dissociative electron attachment to gas-phase Cd(OH)2 forming OH⁻ and Cd(OH)
functional: B2GP-PLYP-D3(BJ)//ωB97X-D3(BJ)
remark: not checked against measurements
thermochemical threshold energy at 0 K: 1.72 eV